First-principles data

Calculations on a two-atom system of uncharged Si and Zr in free space (pair energy minus the sum of the isolated-atom energies, lowest state found) with scalar-relativistic PBE0 (remark: not checked against measurements) yield an interaction energy (0.2 Å apart) of 10364.4 eV, an interaction energy (0.25 Å apart) of 6363.1 eV, an interaction energy (0.3 Å apart) of 4145.3 eV, an interaction energy (0.35 Å apart) of 2853.7 eV, an interaction energy (0.4 Å apart) of 2055.7 eV and an interaction energy (0.45 Å apart) of 1513.0 eV.
Calculations on CH2CCCCH2 adsorbed on Ru/Si-terminated CsCl-type RuSi(110) with rev-vdW-DF2 yield a shortest bond from adsorbate C to surface Ru of 1.98 Å, a shortest bond from adsorbate C to surface Si of 1.94 Å, a C-H bond length within the adsorbate of 1.09 Å and a longest C-C bond length within the adsorbate of 1.43 Å.
Calculations on the reaction N-H* + SiCl4 → N-SiCl3* + HCl on amorphous Si3N4 with 4.3 NH2 and 4.3 NH per nm² (1.16 nm² cell, gas at 10 Pa) with transition-state theory on HSE06-D3(BJ)//r2SCAN+rVV10 (remark: not checked against measurements; its edge-sharing tetrahedra may be unusually reactive; one patch of a glass that a learned potential made; the adsorbed by-product has given its proton to another atom; the slab has a lower form) yield a Arrhenius activation energy of desorption of the gaseous product (250 °C) of 1.22 eV and a log10 of the rate constant of desorption of the gaseous product in s⁻¹ (250 °C) of 4.5.
Calculations on Y-substituted Al0.75Sc0.25N in the layered hexagonal phase, kept flat, with Y at 16.7% cation-site occupancy (εxx = εyy = +2% referred to the wurtzite phase's (0001) plane, one SQS realization, Al28Sc12Y8N48) with DFT-r2SCAN (remark: not checked against measurements) yield a lattice constant a of 3.421 Å and a lattice constant c of 4.571 Å.
Calculations on the reaction O-H* + MoO2Cl2 → O-MoO2Cl* + HCl on 4H-SiC(0001) surface with one OH group bonded to each topmost Si (0.98 nm² supercell, gas pressure 10 Pa) with transition-state theory on r2SCAN+rVV10 (remark: this method missed its lab check on sticking probabilities; a higher saddle may lie on the way; a lower path may exist; on the hexagonally stacked one of this polytype's two terraces) yield a log10 of the net rate per site in s⁻¹, ignoring competing reactions (150 °C) of -4.6, a log10 of the net rate per site in s⁻¹, ignoring competing reactions (250 °C) of -4.1, a log10 of the net rate per site in s⁻¹, ignoring competing reactions (350 °C) of -3.8 and a log10 of the net rate per site in s⁻¹, ignoring competing reactions (450 °C) of -3.6.
With PBEsol ΔSCF on r2SCAN+rVV10 geometries, we obtain for a Xe atom (no bond to the surface) of reacted XeF2 (split into Xe (with no bond to the surface) and 2 × F (on Ge)) on bare Ge(100), with buckled dimers (p(2×2)) (coverage 0.78 per nm²) (remark: not checked against measurements; other products may be lower) a core-level Xe 3d5/2 binding-energy shift (relative to Xe bonded to 2 F in gaseous XeF2) of -4.41 eV.
With scalar-relativistic ωB97M-V, we obtain for a two-atom system of uncharged P and Cl in free space (pair energy minus the sum of the isolated-atom energies, lowest state found) (remark: not checked against measurements) an interaction energy (0.45 Å apart) of 871.3 eV, an interaction energy (0.5 Å apart) of 646.0 eV, an interaction energy (0.6 Å apart) of 380.9 eV, an interaction energy (0.7 Å apart) of 242.8 eV, an interaction energy (0.8 Å apart) of 163.7 eV and an interaction energy (0.9 Å apart) of 110.8 eV.
With r2SCAN+rVV10, we obtain for a tetragonal P4mm PbTiO3(001) ferroelectric capacitor with Pt(001) electrodes under short-circuit boundary conditions (25 cation planes thick, ending in PbO, fcc Pt strained to fit the film, abrupt single-domain model, planes counted from the interface that the polarization points away from) (remark: not checked against measurements) a mean cation Bader charge in cation plane 1 of 1.43 e, a mean cation Bader charge in cation plane 2 of 2.28 e, a mean cation Bader charge in cation plane 3 of 1.43 e, a mean cation Bader charge in cation plane 4 of 2.29 e, a mean cation Bader charge in cation plane 5 of 1.43 e and a mean cation Bader charge in cation plane 6 of 2.29 e.
Calculations on aqueous-phase [Mn(C2H6O7P2)(H2O)4] (octahedral, sextet, ligand bound by 2 phosphoryl O, protonated at alcohol O and phosphoryl O ×2; ligand, in any protonation state: 1-hydroxyethane-1,1-diphosphonate) with ωB97M-V/SMD//B3LYP-D4 with no outer waters yield a HOMO energy of -9.280 eV, a LUMO energy (may be a diffuse state) of 0.535 eV, a continuum solvation energy of -213.2 kJ/mol and a dipole moment of 13.99 D.
With ωB97M-V//ωB97X-D3(BJ), we obtain for gaseous GeH2(NCO) (name: dihydrido(isocyanato)germanium) (remark: not checked against measurements) an adiabatic electron affinity of 2.42 eV.
Calculations on Si–N bond cleavage by HF together with H3O⁺ in the silicon nitride cluster model Si(OH)3-NHSi(OH)3 in aqueous solution (3 additional explicit water molecules, 1 M preassociated etchant, associative pathway) with LC-ωPBE-D3(BJ)/SMD//B3LYP-D4 (remark: this method missed its lab check) yield a Gibbs energy of the reactant complex relative to the separated reactants (25 °C) of 22.9 kJ/mol, a Gibbs energy of the intermediate relative to the separated reactants (adduct, 25 °C) of -27.1 kJ/mol, a Gibbs energy of the second transition state relative to the separated reactants (Si-N breaks, 25 °C) of 4.2 kJ/mol and a Gibbs energy of the product complex relative to the separated reactants (25 °C) of -67.2 kJ/mol.
Calculations on tetrakis(dimethylamido)molybdenum adsorbed on a full inhibitor layer of acetic acid (bound by AcOH → C2H3O2* + ½ H2; 7.4 per nm²) on bare W(110) (1.48 nm² cell) with r2SCAN+rVV10 yield a shortest distance from the molecule's H to an inhibitor's H of 2.26 Å, a height of the precursor's Mo above the undisturbed layer's top heavy atom of 4.6 Å and a net Bader charge of the adsorbed molecule of 0.07 e.
Calculations on polar orthorhombic (Pca21) HfO2 with Sr on 3.12% of the cation sites and compensating vacancies on 1.56% of the O sites ((111) film at -1% biaxial strain, one quasi-random Hf31SrO63 cell, uniform polarization reversal with the polar and spacer layers swapping roles) with DFT (LDA) (remark: not checked against measurements) yield a switching barrier of 73.3 meV per formula unit, an energy of the reversed state relative to the start, with the dopants left in place of 30.0 meV per formula unit and a spontaneous polarization (half the charge switched along c) of 54.1 μC/cm².
With rev-vdW-DF2, we obtain for Br_Se point defect in suspended monolayer InSe a most stable charge with Fermi level in mid gap of 1 e.
With r2SCAN on r2SCAN+rVV10 geometries, we obtain for a surface O atom (bonded to 3 Al; 3.7 Å below the adsorbate-free surface's top heavy atom) beside intact adsorbed AlMe3 on non-crystalline Al2O3 carrying 7.2 fluorine atoms per nm² of surface (surface coverage 0.90 nm⁻²) (remark: one small patch, and a learned potential made the glass; the surface is metastable, as it has a lower form; partly dissociated, with a bond stretched by over 18%; at best metastable, as a reacted form is lower; a bond of the surface opens) a Bader charge of O (ground state) of -1.66 e and a Bader charge of O (with the core hole, counting its charge) of -0.95 e.
Calculations on Br* on clean TiN(100) (coverage of 0.86 nm⁻²) with RPBE yield a shortest bond from adsorbate Br to surface Ti of 2.59 Å.